| Compound | Symmetry | Functional | Volume [Å³/atom] |
|---|---|---|---|
| TiSSe | R3m | DFT (LDA) | 18.8 |
| Al₂PSb | R3m | DFT-PBEsol | 24.6 |
| Cu₃CdO₄ | Pm | PET-OMat-S (machine-learned potential) | 12.5 |
| NbTa₅N₆ | P-62m | DFT-PBEsol | 11.2 |